| compound | space group | case | method | remark | calculated energy gap [eV] | experiment |
|---|---|---|---|---|---|---|
| CdGa2S2Se2 | P1 | - | GW (G0W0@r²SCAN) | - | 3.05 | CdGa2S2Se2 (phase not stated): band gap 2.67 eV (300 K, direct, absorption) |
| trigonal CdPb2Br6 | P-31m, #162 | - | hybrid DFT (HSE06) | - | 3.62 | - |
| rhombohedral GaRu2Mn | R-3m, #166 | -1.5% isotropic strain within the (10-10) plane | HSE12s | - | 0.00 | - |
| RbCr5S8 | C2/m | +1.5% biaxial strain in the (001) plane | hybrid DFT (HSE06) | - | 1.61 | - |
| orthorhombic CuLi7 | Cmmm, #65 | - | HISS | - | 0.00 | - |
| monoclinic SbSe2 | C2/m, #12 | - | DFT-LDA | - | 0.58 | - |
| BaCaMg4Sb4 | Cmmm | on the lattice of BaCaMg4Bi4 | hybrid DFT (HSE06) | - | 0.74 | - |
| Fe8P2Sb5As | Cm | - | PBEsol+DMFT | - | 0.00 | - |
| trigonal VTaSnS6 | P-31m, #162 | - | DFT-LDA | not the ground state | 0.00 | - |
| rhombohedral CdH12TeO9 | R3, #146 | at p = 3 GPa | PBEsol+U | - | 4.38 | - |
| YNi2Sb | P63/mmc | - | DFT (r2SCAN) | - | 0.00 | - |
| tetragonal AuIn3Sr4N4 | I4mm, #107 | +1.5% isotropic strain within the (001) plane | hybrid DFT (HSE06) | - | 0.00 | - |
| hexagonal HfTe2 | P6_3/mmc, #194 | - | r²SCAN+rVV10 | - | 0.00 | - |
| monoclinic Fe2RhIr5Zr8 | Cm, #8 | - | HISS | - | 0.00 | - |
| cubic Ba2LiO6Br | Fm-3m, #225 | - | DFT-LDA | - | 0.23 | - |
| C15 Ni2Pu | Fd-3m, #227 | - | DFT (r2SCAN) | - | 0.00 | - |
| trigonal NiCo2TiSi5 | P3m1, #156 | +1.6% uniaxial deformation along [11-20], cell otherwise fixed | DFT (PBEsol) | - | 0.00 | - |
| rhombohedral TaLi7O6 | R3, #146 | - | SCAN | - | 4.99 | - |
| hexagonal InMoTiC | P6_3mc, #186 | - | DFT (PBEsol) | - | 0.00 | - |
| monoclinic La2Ba2O5 | P2_1/c, #14 | +0.75% isotropic strain within the (001) plane | MGGAC | - | 4.48 | - |
| tetragonal CdCu2O4 | I4_1/a, #88 | +3% isotropic strain within the (001) plane | hybrid DFT (HSE06) | doubtful: two programs disagree under PBEsol | 1.79 | - |
| In5Ga3As5Sb3 | R3m | -2.4% biaxial strain in the (0001) plane | DFT (PBEsol) | - | 0.00 | - |
| tetragonal Ta2Si | I4/mcm, #140 | ε_[100] = +0.8%, uniaxial | HISS | - | 0.00 | unstrained Ta2Si (I4/mcm): band gap 0 eV (metallic, no gap) |
| Ca4Sn3O10 | I4/mmm | - | N12 | - | 2.32 | - |